Simulation summary

The C_i–Cl_Cu defect pair in copper in Fm$\bar{3}$m, #225 (supercell of 108 sites, d$_{pair}$ = 3.38 Å, no host neighbors in common, CN(C–Cu) = 6) was studied in r²SCAN (remark: not checked against measurements), where its binding energy of the complex (positive if association is favoured) equals 0.230 eV.
The F-H complex (off-center substitutional F at the Al site, interstitial H) in aluminium in Fm$\bar{3}$m, #225 (108-site supercell, pair separation 2.15 Å, 1 common host neighbor, F coordinated by 3 Al and H by 3 Al) was studied in r²SCAN (remark: not checked against measurements; may include binding to the vacancy beside F; the interaction reaches far, so further shells and periodic images may matter), where its binding energy of the complex (positive if association is favoured) equals 0.376 eV.